First-principles data

crystal	space group	case	functional	remark	result
HfZr₃Fe₈	R3m	-	r2SCAN	-	average volume per atom 14.8 A^3/atom
CrRh₂Pt₈	C2/m	-	r2SCAN	-	μ_0M_s 0.038 T; DOS spin polarization at EF -20 %
Ni₃PtGa₄	R3	-	r2SCAN	-	density of states at the Fermi level with spin-orbit coupling 0.29 per eV per atom
InIrO₄	I4₁md	-	r2SCAN	-	perceptual lightness L* 59; a* value -12; color parameter b* 7; C* value in CIELAB color space 14
VMn₅Ga₂	I4/mmm	-	r2SCAN	-	interband part of Im ε(ω) at a photon energy of 0.5 eV 43; interband part of Im ε(ω) at a photon energy of 0.75 eV 20; interband part of Im ε(ω) at a photon energy of 1 eV 30; interband part of Im ε(ω) at a photon energy of 1.25 eV 32; interband part of Im ε(ω) at a photon energy of 1.5 eV 24; interband part of Im ε(ω) at a photon energy of 2 eV 21
Hf₂N₂S	Immm	-	r2SCAN	-	C11 295 GPa; C12 98.3 GPa; C13 73.0 GPa; C22 293 GPa; C23 86.0 GPa; C33 211 GPa
LiTa₃B₈	P6/mmm	-	r2SCAN	-	Ta 5d PDOS per atom integrated over occupied states 3.9; occupied Ta 5d band centre relative to EF -4.99 eV; B 2p PDOS per atom integrated over occupied states 2.5; occupied B 2p band centre relative to EF -5.83 eV
YRuSi₂	Pnma	99Ru Mössbauer spectrum	r2SCAN	-	isomer shift (IS) at the Ru site relative to Ru metal -0.31 mm/s; Ru quadrupole coupling constant 0.25 mm/s; EFG Vzz (Ru) 3.26 ×10²¹ V/m²; electric field gradient asymmetry η at the ruthenium nucleus 0.86
RbCuThSe₃	Cmcm	-	HSE06	-	calculated band gap Eg 2.53 eV
Au₄I₃Cl	Cmm2	-	r2SCAN+rVV10	-	in-plane electron mass 0.70 mₑ; me* (DOS) 0.93 mₑ; conduction band effective density of states Nc at 300 K 2.3e+19 cm⁻³; energy separation to the next conduction band 0.41 eV; hole effective mass 0.61 mₑ; effective mass of holes within the layers 0.41 mₑ
ZrTi2Ru	Immm	-	r2SCAN	metallic, and in good metals electrons carry most of the heat	K/G 1.95; longitudinal sound velocity 5.86 km/s; shear-wave speed cs 3.23 km/s; mean sound velocity vm 3.60 km/s; characteristic Debye temperature Θ 415 K; minimum lattice thermal conductivity 1.0 W/(m·K)
BaAg₅In₇	Imm2	-	r2SCAN	-	average QTAIM charge of Ba 1.17 e; average QTAIM charge of Ag -0.31 e; average QTAIM charge of In 0.05 e
Cu₂O(AsO₄)	Pc	-	r2SCAN	-	O 2p PDOS per atom integrated over occupied states 5.0; centroid of the occupied O 2p PDOS (E_VBM = 0) -3.81 eV
MnPtZn2	I4/mmm	-	r2SCAN	-	worst-axis ρ0λ 17.5 ×10⁻¹⁶ Ω m²
TlVPS5	C2/m	-	r2SCAN	-	μ_0M_s 0.059 T
C₅H₅ClCuN₂O₃	C2/c	-	r2SCAN+rVV10	-	incompressibility 24 GPa
LaY₃Co₈	R3m	-	r2SCAN	-	dNN(Co–Co) 2.49 Å; dNN(Y–Co) 2.88 Å; dNN(La–Co) 2.97 Å
Mg₃In₂Sn	P4/mmm	-	r2SCAN	-	bare plasma frequency ωpl 8.84 eV; Fermi-surface rms average of vF 13.8 ×10⁵ m/s; resistivity–mean free path product (ρλ) 9.02 ×10⁻¹⁶ Ω m²; ħω_p,min 7.33 eV; plasma frequency along the direction where it is highest 9.51 eV; ρλ along the most favorable axis 8.07 ×10⁻¹⁶ Ω m²
Ti₃AuN	Pm3̄m	-	r2SCAN	-	density of states at the Fermi level with spin-orbit coupling 0.81 per eV per atom
TlZnRhF₆	Imma	-	r2SCAN	-	energy separation between the two highest valence bands 0.06 eV
TiMnAl₆	P4/mmm	-	r2SCAN	-	ε1 at 633 nm 18; absorptive part ε2 of the complex permittivity for 633 nm light 31
BiNiF₆	P312	-	r2SCAN+U	-	density of states at the Fermi level with spin-orbit coupling 0.13 per eV per atom
Cu4NiSi2S7	P1	-	HSE06	-	calculated direct band gap 1.59 eV
(NF₄)(BF₄) (perfluoroammonium tetrafluoroborate)	Pbcm	-	r2SCAN+rVV10	-	me* (DOS) 3.8 mₑ; conduction band effective density of states Nc at 300 K 1.9e+20 cm⁻³; energy separation to the next conduction band 0.03 eV; hole effective mass 42 mₑ; hole DOS mass mdh 28 mₑ; effective DOS Nv (T = 300 K) 3.7e+21 cm⁻³